Calculated properties

## 4H-silicon carbide, interstitial C paired with the F interstitial, polytype 4H, total charge Q = -3
r2SCAN meta-GGA results
remark: such values missed their lab check
initial-state C 1s BE shift vs. pristine bulk (one atom, 1.2 Å from defect center): -2.82 eV
initial-state C 1s BE shift vs. pristine bulk (one atom, 1.6 Å from defect center): -2.32 eV
initial-state C 1s core-level shift (CLS) in binding energy vs. pristine bulk, mean over 2 atoms 2.4 Å from the defect centre: -1.54 eV
initial-state C 1s BE shift vs. pristine bulk (one atom, 2.9 Å from defect center): -1.34 eV
carbon 1s initial-state core-level shift (CLS) in binding energy with respect to the pristine crystal, for the one atom with the lower value among 2 inequivalent types 3.0 Å from the center of the defect: -1.87 eV
initial-state C 1s core-level binding energy shift relative to the pristine crystal for an atom 3.0 Å from the defect center (higher value of 2 inequivalent site types at that distance): -1.33 eV